| Formula | Symmetry | Case | Theory | Remark | Result |
|---|---|---|---|---|---|
| Ni2Ag2Cu2Al9 | P3m1, #156 | magnesium incorporated on the copper sublattice (site 2 of 2), 1/6 substitution | GAM | - | density of electronic states g(E) within roughly 0.4 eV on either side of the Fermi level 0.256 states/eV per atom |
| orthorhombic PtSi | Pnma | Mo substituting for Pt, 1 in 16 | GGA-PBEsol | - | density of electronic states g(E) within roughly 0.4 eV on either side of the Fermi level 0.253 states/eV per atom |
| Ta3TiC3Si | Cm, #8 | - | GGA-PBEsol | - | density of electronic states g(E) within roughly 0.4 eV on either side of the Fermi level 0.332 states/eV per atom |
| Cu3Au-type NbIr3 | - | - | BLYP | - | density of electronic states g(E) within roughly 0.4 eV on either side of the Fermi level 0.466 states/eV per atom |
| ScTiNi2 | P4/mmm, #123 | platinum incorporated on the nickel sublattice, Pt doping level: 6.25% | OFR2 | - | density of electronic states g(E) within roughly 0.4 eV on either side of the Fermi level 0.896 states/eV per atom |
| TiPdGe | P-62m | Sb substituting for Pd, 1 in 9 | r2SCAN meta-GGA | - | density of electronic states g(E) within roughly 0.4 eV on either side of the Fermi level 0.649 states/eV per atom |
| Hf12In3Ga | P4/mmm, #123 | - | r2SCAN+SOC | - | density of electronic states g(E) within roughly 0.4 eV on either side of the Fermi level 0.803 states/eV per atom |
| ScPt5Si | P4/mmm, #123 | neutral platinum self-interstitial, 28-atom host supercell | optB86b-vdW | - | density of electronic states g(E) within roughly 0.4 eV on either side of the Fermi level 0.424 states/eV per atom |
| Ca2Pd4Ga3Sb | P-4m2 | neutral Pd vacancy (site 2 of 3), 30-atom cell | SG4 | - | density of electronic states g(E) within roughly 0.4 eV on either side of the Fermi level 0.444 states/eV per atom |
| Co2Pd3Pt5Cu6 | P1 | - | HSE06 hybrid DFT | - | density of electronic states g(E) within roughly 0.4 eV on either side of the Fermi level 0.377 states/eV per atom; spin polarization P close to the Fermi level -7.19 %; maximum site-projected spin moment 2.456 μB |
| TiMoReS6 | - | two-dimensional crystal | r2SCAN meta-GGA | - | density of electronic states g(E) within roughly 0.4 eV on either side of the Fermi level 0.173 states/eV per atom |
| Nb3CN2 | P21, #4 | arsenic incorporated on the nitrogen sublattice (site 1 of 2), 1/8 substitution | HSEsol+SOC | - | density of electronic states g(E) within roughly 0.4 eV on either side of the Fermi level 0.294 states/eV per atom |
| LiIrGa2 | Fm-3m | Sn substituting for Ga, 1 in 16 | DFT-LDA | - | density of electronic states g(E) within roughly 0.4 eV on either side of the Fermi level 0.409 states/eV per atom |
| 1T-NbS2 | P-3m1 | Si substituting for S, 1 in 18 | TM | - | density of electronic states g(E) within roughly 0.4 eV on either side of the Fermi level 0.506 states/eV per atom |
| WCrB | Pnma, #62 | - | GGA-PBEsol | - | density of electronic states g(E) within roughly 0.4 eV on either side of the Fermi level 0.666 states/eV per atom |
| Zr4O | R-3, #148 | - | HSE06 hybrid DFT | - | density of electronic states g(E) within roughly 0.4 eV on either side of the Fermi level 0.394 states/eV per atom |
| LaAu9Zn3 | P-1, #2 | neutral gold self-interstitial, 26-atom host supercell | SG4 | - | density of electronic states g(E) within roughly 0.4 eV on either side of the Fermi level 0.342 states/eV per atom |
| Ta3Nb5P8 | Cm, #8 | neutral niobium monovacancy (site 2 of 5), 32-atom host supercell | rMS-RPBEl | - | density of electronic states g(E) within roughly 0.4 eV on either side of the Fermi level 0.380 states/eV per atom |
| Ta3NbW2Ru2 | Pmm2 | - | r2SCAN+SOC | doubtful: the average over energy may be far from the value at the Fermi level itself, and can even change the other way | density of electronic states g(E) within roughly 0.4 eV on either side of the Fermi level 0.477 states/eV per atom |
| NbPt6Sn | P4/mmm, #123 | neutral platinum on the tin site, 32-atom host supercell | GGA-PBEsol | - | density of electronic states g(E) within roughly 0.4 eV on either side of the Fermi level 0.566 states/eV per atom |
| TiPt9Cu2 | P4/mmm, #123 | neutral platinum monovacancy (site 3 of 4), 48-atom host supercell | r2SCAN+SOC | - | density of electronic states g(E) within roughly 0.4 eV on either side of the Fermi level 0.834 states/eV per atom |
| Ta2PdC | R-3m, #166 | neutral palladium on the tantalum site, 28-atom host supercell | MS1 | - | density of electronic states g(E) within roughly 0.4 eV on either side of the Fermi level 0.508 states/eV per atom |
| ScNbCo4 | F-43m, #216 | - | GGA-PBEsol | - | density of electronic states g(E) within roughly 0.4 eV on either side of the Fermi level 1.273 states/eV per atom |
| Sc2MnPt9 | P4/mmm, #123 | neutral manganese on the platinum site (site 1 of 4), 24-atom host supercell | DFT-LDA | - | density of electronic states g(E) within roughly 0.4 eV on either side of the Fermi level 0.703 states/eV per atom; spin polarization P close to the Fermi level 18.19 %; M_tot per cell 12.01 μB; maximum site-projected spin moment 3.685 μB |
| YNb2Fe2 | I4/mmm, #139 | - | GGA-PBEsol | - | density of electronic states g(E) within roughly 0.4 eV on either side of the Fermi level 0.761 states/eV per atom |
| Fe7Ga3 | P-1 | Cd substituting for Ga (next to 12 Fe), 1 in 9 | r2SCAN meta-GGA | doubtful: it relaxed to a cell whose proportions differ from the given one's by over 8% | density of electronic states g(E) within roughly 0.4 eV on either side of the Fermi level 0.502 states/eV per atom; spin polarization P close to the Fermi level -36.10 %; M_tot per cell 53.35 μB; maximum site-projected spin moment 2.747 μB |
| CaNi4AsP2 | P4/mmm, #123 | neutral phosphorus on the arsenic site, 32-atom host supercell | r2SCAN+SOC | - | density of electronic states g(E) within roughly 0.4 eV on either side of the Fermi level 0.616 states/eV per atom |
| PtPd2Ni4 | R3m, #160 | copper incorporated on the nickel sublattice (next to 6 Ni, 3 Pd and 3 Pt), Cu doping level: 6.25% | GGA-PBEsol | - | density of electronic states g(E) within roughly 0.4 eV on either side of the Fermi level 1.426 states/eV per atom; spin polarization P close to the Fermi level -57.65 %; M_tot per cell 13.49 μB; maximum site-projected spin moment 0.809 μB |
| 211 MAX phase Ta2AlC | - | beryllium incorporated on the aluminum sublattice, Be doping level: 25% | WC | - | density of electronic states g(E) within roughly 0.4 eV on either side of the Fermi level 0.359 states/eV per atom |
| Ca4YSe5 | I4/m, #87 | chlorine incorporated on the selenium sublattice (next to 4 Ca and 2 Y), 1/15 substitution | r2SCAN meta-GGA | - | density of electronic states g(E) within roughly 0.4 eV on either side of the Fermi level 0.281 states/eV per atom |
| Hf4AlC3 | P63/mmc, #194 | nitrogen incorporated on the carbon sublattice (site 1 of 2), N doping level: 16.7% | r2SCAN meta-GGA | - | density of electronic states g(E) within roughly 0.4 eV on either side of the Fermi level 0.264 states/eV per atom |
| MgSc2TaN4 | P2/m, #10 | tungsten incorporated on the tantalum sublattice, 1/4 substitution | HSE06 hybrid DFT | - | density of electronic states g(E) within roughly 0.4 eV on either side of the Fermi level 0.137 states/eV per atom |